Task: estimate the r²SCAN+rVV10 result for HfTa2Te6 (hafnium tantalum telluride) (C2/m) (remark: the magnetic order is undecided).
Answer: maximum atomic magnetic moment μ_max 0.19 Bohr magnetons, magnetization 0.03 T, absolute spin polarisation at the Fermi level 2 % and energy of the lowest non-ferromagnetic order relative to the ferromagnetic state 0.0 meV per magnetic atom

Task: estimate the r²SCAN result for perovskite SrBiO3.
Answer: heat of formation -2.00 eV atom⁻¹

Task: estimate the G0W0 with spin-orbit coupling result for double perovskite Sr2ScTaO6 (P21/c).
Answer: computed E_gap 5.74 eV

Task: estimate the r²SCAN+U result for CaCrF5 (calcium chromium fluoride) (C2/c).
Answer: total magnetic moment per atom 0.00 μB per atom

Q: What does r²SCAN give for Ba3WN3 (P63/m)?
A: The theoretical density is 6.16 g cm⁻³, the decomposition energy (negative if stable) is 34 meV/atom, the cohesive energy is 5.01 eV atom⁻¹ and the density of states at the Fermi level is 0.14 per eV per atom.

Q: What does r²SCAN+rVV10 give for Bi3InS6 (bismuth indium sulfide) (R3m)?
A: The theoretical density is 6.16 g cm⁻³, the decomposition energy (negative if stable) is 42 meV/atom and the cohesive energy is 3.35 eV atom⁻¹.

Task: estimate the r²SCAN+rVV10 result for CdZnSn2As4 (cadmium zinc tin arsenide) (I-4).
Answer: heat of formation -0.21 eV atom⁻¹

Q: What does r²SCAN+rVV10 give for Li3Pd4 (I4/mmm)?
A: The incompressibility is 98 GPa.